Simulation summary

* B$_{4}$NP$_{2}$As (space group #160): HSE formation energy per atom -0.16 eV per atom
* AgNa$_{2}$LaI$_{6}$ (space group #146): WC formation energy per atom -1.38 eV per atom